Calculated properties

Within DFT-r2SCAN, Be2Ge2As3P (3 0 -1) (C2, No. 5) is found to have a surface energy of 1.00 J/m².